DFT results

Formula; Space group; Case; Functional; Remark; Result
rhombohedral carbon disulfide; R-3m, rhombohedral; -; HSE06+D3; -; "C13 0.01 GPa; C33 20.10 GPa; C44 0.62 GPa; νH 0.341"
tetragonal Pd3Ni3GeSi5; P4mm, tetragonal; -; DFT-PBEsol; -; mean atomic volume 13 Å³/atom
tetragonal CuGeOS; P4/nmm, tetragonal; -; MACE-MPA-0 (machine-learned potential); doubtful: it includes the strain energy of another functional's geometry; enthalpy of formation -0.5 eV atom⁻¹
tetragonal MnNi5Ga4; P4/mmm, tetragonal; -; MACE-MPA-0 (machine-learned potential); -; "shear modulus (VRH average) 30.26 GPa; modulus of elasticity (Hill average) 85.08 GPa; C11 158.8 GPa; C12 156.7 GPa; C13 135.9 GPa; C33 181.5 GPa"
rhombohedral Ba2RuAu; R3m, rhombohedral; -; DFT (r2SCAN); -; calculated band-gap energy 0.0 eV
monoclinic Ga4PAsBiSb; Pm, monoclinic; -; PET-MAD-S 1.6+D3(BJ) (machine-learned potential); -; mean atomic volume 25 Å³/atom
triclinic C6H7FO3; P1, triclinic; at 1 GPa; mBEEF; doubtful; hole effective mass (harmonic mean over directions) 6.869 m_e
RhCo3Ni2Ga6; I4/mmm; -; DFT (r2SCAN); -; mean atomic volume 12 Å³/atom
rhombohedral Ba2BiSbO6; R-3, rhombohedral; +1% biaxial strain in the (0001) plane; QSGW; -; "calculated minimum direct energy gap 4.918 eV; median energy of optical excitations 9.671 eV"
trigonal TiMo2S8; P-3m1, trigonal; at 3 GPa; MACE-MPA-0+D3(BJ) (machine-learned potential); -; mean atomic volume 20 Å³/atom
U2RuGa8; P4/mmm; +2.4% uniaxial strain along [001], other dimensions held; PBEsol+SOC; "not the ground state; doubtful"; net spin moment 0.2 μ_B/atom
orthorhombic NbMoCu3Al3; Pmm2, orthorhombic; -; DFT (r2SCAN); -; mean atomic volume 14 Å³/atom